Q: What does PBEsol give for B2 CoAl (Pm-3m)?
A: The average volume per atom is 11.2 Å^3/atom.